DFT results

compound; space group; system; functional; remark; result
Sc2Co3Ga; P6_3/mmc, hexagonal; -; r2SCAN; -; formation enthalpy -0.44 eV per atom
Ru4Ir5Co3; P3m1, trigonal; -; MS-PBEl; -; "density of states within about 0.4 eV of the Fermi energy 0.988 states/eV per atom; spin polarization near EF -0.97 %; maximum site-projected spin moment 1.713 μB"
(11-20) Zr2N2S surface; P-3m1, trigonal; thickness t = 7.2 Å; WC; doubtful: it includes the strain energy of another functional's geometry; surface energy γ 1.77 J/m2
ZrAuGa; F-43m, cubic; -; HSE06; -; "Hill-averaged Poisson ratio 0.305; isotropic aggregate VP 4.618 km/s; polycrystalline transverse sound velocity 2.446 km/s; elastic Debye temperature θD 297.8 K"
Cu2ZnGeTe4; I-4, tetragonal; tantalum at the copper position (TaCu) (site 2 of 2), 1-in-8 replacement; SCAN+rVV10; doubtful: the moment doesn't fit the electron count, so bands are partly filled on this k-mesh; "total spin magnetic moment of the cell 0.700 μB; maximum site-projected spin moment 0.485 μB"
CsAgZrF6; P312, trigonal; neutral hydrogen at an interstitial site (H_i), 27 atoms per supercell; LDA; -; "total spin magnetic moment of the cell 1 μB; maximum site-projected spin moment 0.241 μB"
(110) Sr4PbS5 surface; I4/m, tetragonal; thickness t = 13.3 Å; OFR2; -; electron affinity (EA) 1.36 eV
Nb3CrAl2C2; P3m1, trigonal; neutral vacancy on the aluminum sublattice (VAl) (12-fold site), 32 atoms per supercell; r2SCAN; -; "mean outward relaxation of the nearest neighbours around the defect -0.015 angstrom; displacement d_max of the most displaced host atom 0.087 angstrom"
TiNbAl6; C2/m, monoclinic; -; PET-OMat-S (machine-learned potential); -; mean atomic volume 15.9 Å³/atom
AuCu5Sn3Bi3; P3m1, trigonal; neutral gold on the tin site (AuSn) (site 2 of 3), 36 atoms per supercell, pure elements as reference; MACE-MPA-0 (machine-learned potential); -; E_form 0.39 eV
K2Rh2SeS3; Cm, monoclinic; -; PET-OMat-S (machine-learned potential); -; "polycrystalline transverse sound velocity 2.714 km/s; elastic Debye temperature θD 323.8 K"
RuCoGaGe; F-43m, cubic; tin at the gallium position (SnGa), 1-in-8 replacement; r2SCAN; doubtful; substitution energy E_sub 1.62 eV
TaSn3S6Se2; -; neutral vacancy on the tin sublattice (VSn) (next to 6 S) in a sheet, 36 atoms per supercell; WC; doubtful; vacuum work function 6.04 eV
AgBrCl; -; neutral vacancy on the chlorine sublattice (VCl) in a sheet, 36 atoms per supercell; HSEsol; doubtful: the run may have ended in a false, metastable or unconverged electronic or spin state; density of states within about 0.4 eV of the Fermi energy 0.646 states/eV per atom
Sr2NF (strontium nitride fluoride); -; (001)-cut slab, slab thickness of about 13 Å; PBEsol; -; electron affinity (EA) 1.52 eV
Ga6AsP4Sb; P1, triclinic; -; MACE-MPA-0 (machine-learned potential); -; "isotropic aggregate VP 4.674 km/s; polycrystalline transverse sound velocity 2.462 km/s; elastic Debye temperature θD 290.4 K"
MgTaNi2; P4/mmm, tetragonal; -; vdW-DF; -; density of states within about 0.4 eV of the Fermi energy 0.691 states/eV per atom
Zr2Si (dizirconium silicide); I4/mcm, tetragonal; niobium at the silicon position (NbSi), 1-in-8 replacement; MS1; doubtful: it includes the strain energy of another functional's geometry; substitution energy E_sub 3.37 eV
GaAlP2; C2/m, monoclinic; -; HSE06; -; mean atomic volume 20.8 Å³/atom
Ti3VN4; Cmmm, orthorhombic; manganese at the vanadium position (Mn_V), 1-in-4 replacement; HISS; doubtful: the cell isn't fully relaxed; "density of states within about 0.4 eV of the Fermi energy 0.185 states/eV per atom; spin polarization near EF -60.64 %; total spin magnetic moment of the cell 8.188 μB; maximum site-projected spin moment 4.223 μB"
PdPt3Ni6; Pm, monoclinic; -; r2SCAN; -; "Pt–neighbour distance averaged over the 12 closest atoms 2.648 angstrom; Pd–neighbour distance averaged over the 12 closest atoms 2.704 angstrom"
LaZr2Ga2; I4/mmm, tetragonal; -; MGGAC; -; density of states within about 0.2 eV of the Fermi energy 1.185 states/eV per atom
Cu3Si (tricopper silicide); Pm-3m, cubic; (311) slab, thickness t = 9.7 Å; r2SCAN; doubtful; density of states within about 0.2 eV of the Fermi energy 0.315 states/eV per atom
Zr3Se2Te4; P-3m1, trigonal; -; rVV10; -; density of states within about 0.4 eV of the Fermi energy 0.325 states/eV per atom
HfTa3Mn2Au18; I4mm, tetragonal; -; PBEsol+DMFT; -; "largest lasting magnetic moment of any d shell in the paramagnetic regime 3.846 μB; largest unscreened (instantaneous) d-shell local moment 3.900 μB"
AsP3; Pm; sheet, 3 layers; SCAN+rVV10; doubtful; ionisation energy 5.11 eV
Ba3HfTi2O9; P-3m1, trigonal; neutral vacancy on the titanium sublattice (VTi), 30 atoms per supercell; HSE06; -; "theoretical widest DOS gap near the Fermi level EF 2.466 eV; theoretical occupied-unoccupied gap 0.463 eV; total spin magnetic moment of the cell 4 μB; maximum site-projected spin moment 0.568 μB"
Co5Te6; R-3; (10-11) surface, 10.8 Å film; HSE06; -; vacuum work function 4.78 eV
LiNbOsSn; F-43m, cubic; -; PBEsol; without LO-TO splitting; highest-frequency Γ mode without LO–TO splitting 410 cm^-1
(10-10) NiCuSn2 surface; P-3m1, trigonal; thickness t = 13.9 Å; r2SCAN; -; vacuum work function 4.44 eV
MgIrRhAl; F-43m, cubic; neutral vacancy on the aluminum sublattice (VAl), 32 atoms per supercell; HSE06; -; density of states within about 0.4 eV of the Fermi energy 0.293 states/eV per atom
Mg7Zn; P-6m2, hexagonal; neutral magnesium on the zinc site (MgZn), 48 atoms per supercell; r2SCAN; -; "mean outward relaxation of the nearest neighbours around the defect 0.059 angstrom; displacement d_max of the most displaced host atom 0.061 angstrom"